ScCo2In (Pmma), interstitial H by r²SCAN -> binding energy of one added H atom -0.01 eV, volume that one added H atom takes up 2.3 Å³, change of the cell's net moment with one H atom added 0.51 μB, net moment lost on adding one H atom -0.51 μB
V4AlC3 MAX phase (P63/mmc) by r²SCAN -> formation energy -0.6 eV/atom